Calculated properties

NiSi₂, A-type step on the (111) surface, fluorite structure, unreconstructed, single-layer step
functional: RPBE on rescaled PBEsol geometries
remark: the same calculation in r2SCAN+rVV10 missed its lab check
step formation energy β per unit length extrapolated to infinite terrace width from 5.5–15.4 Å wide terraces: 156.8 meV/Å